Calculated properties

Calculations on F-43m AlP(110) on I-42d ZnSnP2(110), fit 4 with r2SCAN+rVV10 with HSE06 band edges (remark: this method missed its lab check) yield a valence band lineup (film measured from the substrate) of -0.87 eV and a conduction band lineup (film measured from the substrate) of -0.32 eV.